Computed values

clean Ir(111), F atom (bonded to Ir of the surface) of the adsorbed product of the step MoF6 → MoF5* + F*, coverage 0.98 per nm² by PBEsol ΔSCF on r²SCAN+rVV10 geometries (remark: its lab check passed, but had no case like this; the product may have lower forms) -> F 1s XPS peak position on a Fermi-referenced binding-energy scale calibrated with one measured line 681.91 eV
SiH3N(CH3)2* → N(CH3)2* + SiH3* over Ni-terminated δ-Ni2Si (100) (b < a < c) by optB88-vdW//rev-vdW-DF2 (remark: not checked against measurements) -> ΔE_rxn (species adsorbed separately) -0.17 eV
aqueous conversion of [Cd(CH2N5)(H2O)5]⁺ (distorted octahedral, singlet, ligand bound by 1 ring N) to [Cd(CH2N5)(H2O)4]⁺ (square pyramidal, singlet, ligand bound by 1 ring N), balanced by liquid water; ligand, in any protonation state: 5-aminotetrazolate by LC-ωPBE-D3(BJ)/SMD//B3LYP-D4 with no outer waters (remark: not checked against measurements) -> ΔG⦵ at 25 °C 2.5 kJ mol⁻¹
amorphous InGaZnO4 of low density (4.75 g/cm³), In atom (neighbours O at 2.12, 2.13, 2.18 and 2.32 Å; nearest metal Ga at 2.97 Å; 1.69 Å from the defect) with the most spin in its sphere at an O vacancy holding one H (charge 0; as H on metal; the missing O was bonded to 1 In, 1 Ga and 1 Zn; nearest metals In at 1.7 Å, Zn at 2.2 Å, Zn at 3.2 Å, In at 3.4 Å and Ga at 3.4 Å) by LAK on r²SCAN geometries (remark: a learned potential made the glass; this form is never the stable one in HSE06) -> atomic s spin population ρs in the PAW sphere 0.184 electrons, p-projected spin density integrated over the atomic PAW sphere 0.099 electrons, d-orbital spin population in the atom's PAW sphere -0.005 electrons
Cl at the Al site in the (111)-oriented Al3Sc/TiN coincidence-lattice interface with N-terminated TiN, one solute atom per 0.87 nm², matched at 1:4 surface cells, rotated by 0°, TiN strained by -3.4% and -3.4% by DFT (PBEsol) (remark: not checked against measurements; an idealized interface, with no sites tried inside the TiN) -> segregation energy at the most stable site, relative to a substitutional site in bulk Al3Sc (negative = favorable segregation) -0.55 eV
Ta(CH3CH(CH2)CH3)(CH3)3Cl* + H* → Ta(CH3)3Cl* + CH3CH(CH3)CH3* on the Al-terminated Al3Ta(110) surface by harmonic transition-state theory on rev-vdW-DF2 (remark: this method missed its lab check on barriers; a lower minimum lies just before the saddle) -> log10 of the site-normalized forward rate constant in s⁻¹ at unit coverages, 200 °C 6.6, log10 of the site-normalized forward rate constant in s⁻¹ at unit coverages, 300 °C 7.8, log10 of the site-normalized forward rate constant in s⁻¹ at unit coverages, 400 °C 8.6
SiO2 (amorphous, Si-CH3 coverage 4.1 nm⁻²), etch step (*O)2Si(CH3)2 + HCl(g) → (*O)SiCl(CH3)2 + *OH (HCl breaking the Si-O back bond), at the Si that starts bonded to O at 1.64, O at 1.65, C at 1.84 and C at 1.85 Å, whose 1.65 Å bond breaks, 1.45 nm² cell by r²SCAN+rVV10 (remark: may include the release of crowding strain; one patch of a glass that a learned potential made; one site of one small amorphous model) -> shift in the cell's outward dipole moment in the adsorbed-product state, referenced to the surface before the step -0.08 e Å
silicon dangling bond back-bonded to three carbon atoms near the interface of SiO2 on the polar basal faces of 4H-SiC (model #3), 0.6 Å into the 4H-SiC from interface 1, the Si face, (0001), of 4H-SiC against SiO2, total charge +1, reaction: Si-H → bare Si + H in a nearby bond by HISS + transition-state theory with a kT/h prefactor (remark: one path at one site in one model; the bonds that change differ from those named; the same calculation in HSE06 missed its lab check) -> log10(k_rev/s⁻¹) with zero-point energy correction at 125 °C 1.9, log10(k_rev/s⁻¹) with zero-point energy correction at 400 °C 6.6
amorphous In-Ga mixed oxide with a molar In-to-Ga ratio of 2:1, 11 non-hydroxyl O atoms (those within 4 Å of the defect) at interstitial H (charge -1; as a hydroxyl; nearest metals In at 2.4 Å, In at 2.5 Å, In at 2.6 Å, Ga at 2.8 Å and In at 3.1 Å) by DFT (r2SCAN) (remark: not checked against measurements; a learned potential made the glass; the structure isn't a minimum in HSE06; it may ionize in a larger cell; metals trap two of the electrons, and in HSE06 such forms are almost never as stable as charge +1; without the cell's charged background, about 0.2 eV higher per unit of positive charge) -> average initial-state O 1s BE shift vs. the same atoms in the defect-free cell -0.11 eV
gas-phase reaction Ti(NMe2)2(OiPr)2 → Ti(NMe2)2(OiPr) + OiPr by a collision-limit estimate on PBE0-D3(BJ) (remark: not checked against measurements) -> log10(k∞,max/s⁻¹) at 200 °C -25.2, log10(k∞,max/s⁻¹) at 300 °C -17.1, log10(k∞,max/s⁻¹) at 400 °C -11.5
dicobalt hexacarbonyl tert-butylacetylene adsorbed on bare C54-TiSi2(001), coverage 0.64 per nm², intact by optB88-vdW (remark: not checked against measurements; partly dissociated, with a bond stretched by over 18%; the thin slab distorts; the surface is metastable, as it has a lower form) -> adsorption energy E_ads (negative = exothermic) -4.64 eV
amorphous In-Ga-Zn oxide (In:Ga:Zn = 5:1:3), O atom (neighbours Ga at 1.86 Å (which has 4 O), In at 2.10 Å (5 O), In at 2.27 Å (6 O); 2.73 Å from the defect) at an O vacancy (charge +2; the missing O was bonded to 1 In, 1 Ga and 2 Zn; nearest metals Zn at 2.0 Å, Zn at 2.3 Å, In at 2.6 Å, Ga at 2.9 Å and Ga at 3.2 Å) by LAK ΔSCF on r²SCAN geometries (remark: not checked against measurements; a learned potential made the glass; includes a lasting rearrangement of the glass; without the cell's charged background, about 0.2 eV higher per unit of positive charge) -> O 1s core-level shift (CLS) from the mean O binding energy in the pristine film -0.12 eV